Calculations on Si₆CSn₄Ge in P1 (at p = 2 GPa) with GGA-PBEsol yield a density of states within about 0.4 eV of the Fermi level of 0.110 states/eV per atom.
Calculations on Ir₃Ru₂NiBa₃As₆ in F222 (biaxially strained by +2.4% in the (100) plane) with HISS yield a density of states within about 0.4 eV of the Fermi level of 0.449 states/eV per atom.
With HSE, we obtain for MnCuSrGe₂ in F222 (ordered I4̄m2 structure) a density of states within about 0.4 eV of the Fermi level of 0.196 states/eV per atom, a spin polarisation near the Fermi level of 43.06 % and a largest spin moment on one atom of 4.017 μB.
With r²SCAN, we obtain for Sn₆TeSe in Pmm2 (remark: doubtful) a density of states within about 0.4 eV of the Fermi level of 0.380 states/eV per atom.
With GGA-PBEsol, we obtain for Hf3NbO8 in Cmmm (-2% uniaxial strain along [001]) (remark: doubtful: a missing or small moment may come from starting with too little spin, or none) a density of states within about 0.4 eV of the Fermi level of 0.403 states/eV per atom.
Calculations on manganese arsenide in Pnma (at the lattice parameters of MnP) with DFT-LDA yield a density of states within about 0.4 eV of the Fermi level of 0.830 states/eV per atom, a spin polarisation near the Fermi level of -4.45 % and a largest spin moment on one atom of 1.108 μB. When unstrained MnAs (NiAs type, P63/mmc) is measured, the ordered moment is 3.5 μB (powder, for Mn, 130 K, magnetic form factor extrapolated to zero scattering vector, neutron diffraction).
With GGA-PBEsol, we obtain for CdSnP2 in Amm2 (remark: doubtful: it relaxed to a cell whose proportions differ from the given one's by over 8%) a density of states within about 0.4 eV of the Fermi level of 0.163 states/eV per atom and an energy relative to the I-42d order of 71.61 meV/atom.
With r²SCAN, we obtain for Ir₃Co₃Sc₂B₄ in P6/mmm ([11̄00], [0001] shear strain component = +3.38%) a density of states within about 0.4 eV of the Fermi level of 0.400 states/eV per atom, a spin polarisation near the Fermi level of 19.91 %, a largest spin moment on one atom of 0.733 μB, an energy relative to the unstrained cell of 5.739 meV/atom and a shear stress of 4.645 GPa.